Task: estimate the transition-state theory on rev-vdW-DF2//r2SCAN+rVV10 (no better than guessing on published processes) result for the initial uptake of MoO2Cl2 after the inhibitor butanal (100 Pa; a layer with a one-molecule gap in each cell wherever it stays) on bare Mo(110) vs. hydroxylated monoclinic ZrO2(-111) (4.5 bridging OH nm⁻²) (p_precursor = 10 Pa) (remark: this method missed its lab check on sticking probabilities; first steps on ideal surfaces, not a film's selectivity; this approach missed its lab check on selectivity; uptake on Mo(110) is rough; uptake on ZrO2 is rough).
Answer: log10 of the uptake rate ratio of Mo(110) to ZrO2 at 250 °C 0.0 and log10 of the uptake rate ratio of Mo(110) to ZrO2 at 400 °C 0.0